Compound & Space group & Functional & Remark & Highest zone-center phonon [cm-1] \\
\hline
B1 HfN & - & PBEsol & without LO-TO splitting & 511 \\
Ba3WS6 & Fm-3m & PET-MAD-S 1.6 (machine-learned potential) & without LO-TO splitting & 462 \\